β-Si3N4(0001) with Cl and NH coverages of 6.0 and 6.0 nm⁻², etch step (*N)SiCl3 + HCl(g) + H2O(g) → *NH + H2O(g) + SiCl4(g) (HCl breaking the last Si-N back bond, with H2O as the proton's relay; once the site has reacted with 2 HCl), 1.50 nm² surface cell | HSE06-D3(BJ)//r²SCAN+rVV10 (remark: not checked against measurements; includes the strain of a crowded layer) | coadsorption energy E_coads of both reactant molecules (negative = bound) -0.63 eV | overall reaction energy (isolated reactants to isolated products) -0.91 eV | ΔE (separated reactants → adsorbed products) -1.83 eV | desorption energy E_des of both gas-phase products 0.91 eV
trimethylsilylated amorphous SiO2 (2.1 OSi(CH3)3 nm⁻², 2.1 OH nm⁻²), etch step (*O)3Si(OH) + HF(g) + HF(g) → (*O)3SiF + HF(g) + H2O(g) (HF replacing OH, with a second HF as the proton's relay), surface Si with pre-reaction bonds to O of 1.60, 1.61, 1.62 and 1.65 Å, of which the 1.62 Å one breaks, lateral cell area 1.45 nm² | rev-vdW-DF2//r²SCAN+rVV10 (remark: not checked against measurements; one patch of a glass that a learned potential made; one site of one small amorphous model) | coadsorption energy E_coads of both reactant molecules (negative = bound) -1.04 eV | overall reaction energy (isolated reactants to isolated products) -0.09 eV | ΔE (separated reactants → adsorbed products) -0.98 eV | desorption energy E_des of both gas-phase products 0.89 eV
Ge(100)-(2×1) saturated with coadsorbed OH and H (one of each per dimer, OH in a same-side arrangement along the row), etch step (*Ge)2(*GeH)Ge(OH) + HF(g) + H2O(g) → (*Ge)(*GeH)GeF(OH) + *GeH + H2O(g) (HF breaking the Ge-Ge back bond, with H2O as the proton's relay), at the Ge coordinated before reaction to one O (1.80 Å) and three Ge (2.44, 2.45, 2.52 Å), the 2.44 Å bond breaking, 1.28 nm² cell | RPBE//r²SCAN+rVV10 (remark: not checked against measurements) | coadsorption energy E_coads of both reactant molecules (negative = bound) -0.77 eV | overall reaction energy (isolated reactants to isolated products) 0.34 eV | reaction energy ΔE at the most favourable site found (isolated reactants to isolated products) 0.31 eV | ΔE (separated reactants → adsorbed products) 0.21 eV | desorption energy E_des of the volatile product 0.13 eV
GaN(0001) (0.75 ML NH2 + 0.25 ML NH3, occupying all Ga top sites), etch step *Ga + *NH2 + HF(g) + NH3(g) → *Ga-F + NH3(g) + NH3(g) (HF turning NH2 into NH3, with NH3 as the proton's relay), 1.05 nm² surface cell | ωB97M-V//r²SCAN+rVV10 (remark: not checked against measurements; the polar slab has an unscreened field) | coadsorption energy of the two molecules before reaction (negative = bound) -0.99 eV | overall reaction energy, separated reactants to separated products -1.24 eV | ΔE_rxn (separated reactants → separated products, most favourable site found) -1.24 eV | ΔE_rxn (separated reactants → adsorbed products, before desorption) -0.41 eV
Si2N2O (amorphous, surface groups per nm²: 1.7 NH2, 3.4 OH, 3.4 NH), etch step (*NH)(*O)SiF2 + HF(g) + NH3(g) → (*NH)SiF3 + *OH + NH3(g) (HF breaking the Si-O back bond, with NH3 as the proton's relay; once the site has reacted with 1 HF), Si centre, initial d(Si–F) = 1.58, 1.60 Å, d(Si–O) = 1.62 Å, d(Si–N) = 1.68 Å, breaking the bond initially 1.62 Å long, 1.18 nm² cell | HSE06-D3(BJ)//r²SCAN+rVV10 (remark: not checked against measurements; a proton is already shared or passed in the adsorbed state; one patch of a glass that a learned potential made; one site of one small amorphous model; the surface is metastable, as it has a lower form) | coadsorption energy E_coads of both reactant molecules (negative = bound) -1.49 eV
H-covered Si0.5Ge0.5(100) surface (2×1, 1 H on each dimer atom), etch step (*Ge)(*Si)SiF2 + HF(g) + H2O(g) → (*Ge)SiF3 + *SiH + H2O(g) (HF breaking the Si-Si back bond, with H2O as the proton's relay; once the site has reacted with 1 HF), at the Si coordinated before reaction to two F (1.60, 1.61 Å), one Si (2.35 Å) and one Ge (2.39 Å), the 2.35 Å bond breaking, 1.22 nm² cell | r²SCAN+rVV10 (remark: not checked against measurements; one random arrangement of the alloy) | coadsorption energy E_coads of both reactant molecules (negative = bound) -0.87 eV | overall reaction energy (isolated reactants to isolated products) -1.31 eV | ΔE (separated reactants → adsorbed products) -1.45 eV | desorption energy E_des of the volatile product 0.14 eV
Si(111), with one OH on each top Si atom, etch step (*Si)3Si(OH) + HF(g) + H2O(g) → (*Si)2SiF(OH) + *SiH + H2O(g) (HF breaking the Si-Si back bond, with H2O as the proton's relay), 1.15 nm² cell | HSE06-D3(BJ)//r²SCAN+rVV10 with a CCSD(T) cluster correction (remark: not checked against measurements) | coadsorption energy E_coads of both reactant molecules (negative = bound) -1.46 eV | overall reaction energy (isolated reactants to isolated products) -0.73 eV | ΔE (separated reactants → adsorbed products) -1.21 eV | desorption energy E_des of the volatile product 0.48 eV
NH2/H-terminated AlN(10-10) (one NH2 per surface Al, one H per surface N), etch step *Al + *NH + HF(g) + NH3(g) → *Al-F + *NH-H + NH3(g) (HF splitting its H-F bond over Al and NH, with NH3 as the proton's relay), 0.93 nm² surface cell | HSE06-D3(BJ)//r²SCAN+rVV10 (remark: not checked against measurements) | coadsorption energy E_coads of both reactant molecules (negative = bound) -1.10 eV
zinc-blende ZnS(110), with one H2S for each top Zn, a third of them split into SH and H, etch step *Zn + *SH + HF(g) + NH3(g) → *Zn-F + H2S(g) + NH3(g) (HF turning SH into H2S, with NH3 as the proton's relay), 1.22 nm² cell | RPBE//r²SCAN+rVV10 (remark: not checked against measurements) | coadsorption energy of the two molecules before reaction (negative = bound) -0.58 eV | overall reaction energy, separated reactants to separated products -0.10 eV